Calculations on Au3 Cu7 [C2/m, No. 12] (-1.2% [100] uniaxial strain) with DFT (r2SCAN) yield a maximum first-shell Au–neighbour separation r_max of 2.798 Å and a strain averaged over the two transverse directions of 0.436 %.

Calculations on MgHg2ZnTe4 [P-4m2] with PET-MAD-S 1.6+D3(BJ) (machine-learned potential) yield a heat of formation of -0.5 eV atom⁻¹.

With r2SCAN+rVV10, we obtain for tin carbide (SnC) [P63/mmc, No. 194] a calculated direct band gap of 0.413 eV.

With PET-OMat-S (machine-learned potential), we obtain for Ag1 O6 V2 [P-1, No. 2] an average volume per atom of 15 Å³/atom.

Calculations on Ba5 Mg1 S1 Te5 [Cm, No. 8] with SCAN yield a calculated direct band gap of 2.222 eV.

With SevenNet-0 (machine-learned potential), we obtain for Cu1 Fe1 Ga2 [P4/mmm, No. 123] (-1.2% [001] uniaxial strain) an energy relative to the unstrained structure of 0.251 meV/atom and a σ (uniaxial, tension positive) of -0.505 GPa.

With PET-OMat-S (machine-learned potential), we obtain for Pt4 S7 Se3 Zr1 [P3m1, No. 156] (remark: doubtful: it includes the strain energy of another functional's geometry) a heat of formation of -0.6 eV atom⁻¹.

With PBEsol+D3, we obtain for carbon tetraiodide (CI4) [Fdd2, No. 43] an average volume per atom of 36 Å³/atom.

Calculations on Al3 Cu2 [P-3m1, No. 164] (+0.8% [1-100] uniaxial strain) with DFT (r2SCAN) yield an average volume per atom of 15 Å³/atom.

With MACE-MPA-0 (machine-learned potential), we obtain for Mg1 Se6 Zn5 [R3, No. 146] a minimum optical phonon frequency ω_min at the Γ point (imaginary modes negative) of 52.06 cm^-1.

With HSE06@PBE, we obtain for thallium arsenic selenide (Tl3AsSe3) [R3m, No. 160] (+2.25% [1-100] uniaxial strain) a calculated VBM–CBM gap of 0.8 eV. In experiments on unstrained Tl3AsSe3 (R3m), the band gap is 1.3 eV.

With DFT (r2SCAN), we obtain for BeCd4Se5 [I-4] a m_e* of 0.13 mₑ.

Calculations on Al1 Ga1 In1 S6 Sc1 [R3, No. 146] with WC (remark: doubtful: it includes the strain energy of another functional's geometry) yield a heat of formation of -1.0 eV atom⁻¹.

Calculations on As1 Cr1 S2 [C2/m, No. 12] with HSE12s yield a calculated VBM–CBM gap of 0.0 eV.

With DFT (r2SCAN), we obtain for Ir2 Mn1 Ta1 [Pmmm, No. 47] (4 GPa) (remark: not the ground state) a net magnetic moment μ of 0.1 μ_B/atom.

Calculations on Fe5 S8 V1 [Pm, No. 6] (-0.8% equibiaxial strain in (001)) with DFT (PBEsol) yield a DOS near E_F (about ±0.4 eV) of 0.722 states/eV per atom, an energy relative to the unstrained structure of 1.160 meV/atom and an average in-plane stress (σ_xx + σ_yy)/2 (tensile > 0) of -1.573 GPa.

With r2SCAN+D3(BJ), we obtain for C2H9N4O4Sb [Cc] an average volume per atom of 9 Å³/atom.

Calculations on carbon dioxide (CO2) [Pbcn, No. 60] (-2.25% biaxial strain parallel to (100), zero out-of-plane strain) with rVV10 yield a minimum optical phonon frequency ω_min at the Γ point (imaginary modes negative) of -26.85 cm^-1.

With DFT-LDA, we obtain for Nb1 S8 Sn2 Ti1 [P3m1, No. 156] a DOS near E_F (about ±0.4 eV) of 0.267 states/eV per atom.

Calculations on MnC18N5H16O4 [P-1, No. 2] (+1.5% [001] uniaxial strain) with mBEEF (remark: doubtful) yield a m_e* of 2.96 mₑ.

Calculations on ordered CdS0.5Se0.5 [P4/nmm, No. 129] with rev-vdW-DF2 yield an average volume per atom of 22 Å³/atom.

With rigid-ion Morse (force field), we obtain for barium dititanate (BaTi2O5) [Pnma, No. 62] (+1.6% [010] uniaxial strain) an energy relative to the unstrained structure of 1.428 meV/atom and a σ (uniaxial, tension positive) of 2.031 GPa.

Calculations on Mn6 O1 [P-31m, No. 162] with SCAN (remark: doubtful: it includes the strain energy of another functional's geometry) yield a heat of formation of 0.1 eV atom⁻¹.

With DFT (r2SCAN), we obtain for ordered CdTe0.75Se0.25 [P-43m, No. 215] (-0.8% equibiaxial strain in (001)) an average volume per atom of 33 Å³/atom.

Calculations on Sc4RhCu2In [R-3m] (+3% shear strain between [0001] and [1-100]) with DFT (PBEsol) yield a DOS near E_F (about ±0.2 eV) of 0.665 states/eV per atom, an energy relative to the unstrained structure of 1.800 meV/atom and a shear stress of 1.115 GPa.

Calculations on Br1 I1 N2 Zr2 [Pmm2, No. 25] with HSE06+D3(BJ) yield a calculated VBM–CBM gap of 2.4 eV.

With DFT (r2SCAN), we obtain for As2 Ba1 Zr1 [P63/mmc, No. 194] (-1% equibiaxial strain in (10-10)) an average volume per atom of 26 Å³/atom.

Calculations on TaN [P63mc] with LDA (VWN) yield a DOS near E_F (about ±0.2 eV) of 0.223 states/eV per atom.

With DFT (r2SCAN), we obtain for Pd5Bi [Cmme] (+2.25% uniaxial strain along [100]) a DOS near E_F (about ±0.4 eV) of 0.686 states/eV per atom, an energy relative to the unstrained structure of 2.503 meV/atom and a σ (uniaxial, tension positive) of 2.034 GPa.

With GFN1-xTB (tight binding), we obtain for C5 Ti1 V4 [R-3m, No. 166] (6 GPa) an average volume per atom of 9 Å³/atom.

Calculations on CoNi5Cu4 [P4/mmm] (-1.6% uniaxial strain along [100]) with DFT (r2SCAN) yield a net magnetic moment μ of 0.4 μ_B/atom.

With DFT (r2SCAN), we obtain for Al4 Ni5 Ru1 [P3m1, No. 156] (lattice parameters set to RuCo4Ni5 values) a DOS near E_F (about ±0.2 eV) of 0.855 states/eV per atom, a spin polarization around the Fermi energy of -41.11 % and a maximum local spin moment of 0.727 Bohr magnetons.